Calculated properties

orthorhombic ordered Hf0.5Ti1.5N (space group Pmn2_1), ε_biax = -2.4% in the (001) plane by r2SCAN meta-GGA → d_max from Ti to its first coordination shell 2.117 Å, strain perpendicular to the (001) plane 2.631 %
TiO2-II (space group Pbcn), ε_biax = +1.2% in the (010) plane by GGA-PBEsol → d_max from Ti to its first coordination shell 2.080 Å, strain perpendicular to the (010) plane -1.192 %
orthorhombic TiTaAl6 (space group Cmmm), ε_biax = +3% in the (010) plane by r2SCAN meta-GGA → d_max from Ti to its first coordination shell 2.886 Å, strain perpendicular to the (010) plane -1.266 %
Hf2TiNb2N5 (space group Immm) by GGA-PBEsol → d_max from Ti to its first coordination shell 2.198 Å
C54-TiSi2, ε_biax = +1.5% in the (001) plane by GGA-PBE → d_max from Ti to its first coordination shell 2.821 Å, strain perpendicular to the (001) plane -0.474 %
orthorhombic TiTaW2Co12 (space group Amm2) by GGA-PBEsol → d_max from Ti to its first coordination shell 2.526 Å
orthorhombic TiWAl (space group Fmm2), -0.8% [010] uniaxial strain by GGA-PBEsol → d_max from Ti to its first coordination shell 3.293 Å, average strain perpendicular to the loading direction 0.209 %
monoclinic ordered Hf0.5Ti0.5O2 (space group P2_1/m), ε_biax = +2.4% in the (010) plane by GGA-PBE → d_max from Ti to its first coordination shell 2.044 Å, strain perpendicular to the (010) plane -1.427 %
triclinic SbTiNbO6 (space group P-1) by r2SCAN meta-GGA → d_max from Ti to its first coordination shell 2.179 Å
orthorhombic ordered Zr0.5Ti0.5Ge (space group Pmma), ε_biax = +2% in the (001) plane by GGA-PBEsol → d_max from Ti to its first coordination shell 3.006 Å, strain perpendicular to the (001) plane -3.296 %
monoclinic Ti2W2Cu (space group Cm), +1% [010] uniaxial strain by GGA-PBEsol → d_max from Ti to its first coordination shell 3.267 Å, average strain perpendicular to the loading direction -0.424 %
orthorhombic ordered Zr0.2Ti0.8N (space group Immm), at a pressure of 3 GPa by GGA-PBEsol → d_max from Ti to its first coordination shell 2.173 Å, relative change in volume ΔV/V_0 -1.010 %